Simulation summary

Ga4N6ScY (space group C2/m)
functional: PET-MAD-S 1.6 (machine-learned potential)
remark: doubtful: the cell and its end members may not have kept one structure
mixing energy relative to Y5ScN6 and Ga5ScN6 in the C2/m structure: 65.15 meV/atom

GaN6ScY4 (space group C2/m)
functional: BEEF-vdW
remark: doubtful: it includes the strain energy of another functional's geometry
mixing energy relative to Y5ScN6 and Ga5ScN6 in the C2/m structure: 69.91 meV/atom